## SnSbTe₃ in #11
HSE06 results
remark: doubtful: it includes the strain energy of another functional's geometry
E_f: -0.15 eV atom⁻¹